| Compound | Space group | System | Theory | Result |
|---|---|---|---|---|
| LuNiIr | Imma | (001)-oriented surface, slab: large | DFT-r2SCAN | Ead of N using r²SCAN -1.14 eV; Ead of O using r²SCAN -1.61 eV; r2SCAN adsorption energy of N relative to that of O 0.474 eV |
| Dy4Cu3Sb8 | I-42m | (001) surface | DFT-r2SCAN | Ead of N using r²SCAN 0.00 eV |